DFT results

Formula & Case & Method & Remark & Result \\
\hline
amorphous Ga-Zn oxide (Ga:Zn = 1:5) & Zn atom (bonded to 4 O; 2.40 Å from the defect) at interstitial H (charge +1; as a hydroxyl; nearest metals Zn at 2.4 Å, Ga at 2.5 Å, Zn at 2.6 Å, Ga at 2.6 Å and Zn at 2.8 Å) & HSE06 on r2SCAN geometries & such values missed their lab check; a learned potential made the glass & nuclear quadrupole coupling constant C_Q of ⁶⁷Zn 20.3 MHz \\
a-GaZnO (Ga:Zn = 1:2) & Zn atom (with a share of the trapped electrons; neighbours O at 1.95, 1.95 and 2.02 Å; nearest metal Ga at 2.51 Å; 1.42 Å from the defect) at an O vacancy (charge 0; the missing O was bonded to 1 Ga and 3 Zn; nearest metals Zn at 1.4 Å, Ga at 1.7 Å, Zn at 1.9 Å, Zn at 2.4 Å and Zn at 3.4 Å) & r²SCAN & such values missed their lab check; a learned potential made the glass & nuclear quadrupole coupling constant C_Q of ⁶⁷Zn 17.6 MHz; electric field gradient asymmetry parameter 0.37 \\
a-InZnO (In:Zn = 1:2) & Zn atom (bonded to 4 O at 1.93 to 2.01 Å), defect-free, quenched sample 3 & r²SCAN & such values missed their lab check; a learned potential made the glass & nuclear quadrupole coupling constant C_Q of ⁶⁷Zn -14.8 MHz; electric field gradient asymmetry parameter 0.47 \\
a-GaZnO (Ga:Zn = 1:1) & Zn atom (bonded to 4 O at 1.86 to 2.12 Å), defect-free, quenched sample 4 & r²SCAN & such values missed their lab check; a learned potential made the glass & nuclear quadrupole coupling constant C_Q of ⁶⁷Zn -27.6 MHz; electric field gradient asymmetry parameter 0.84 \\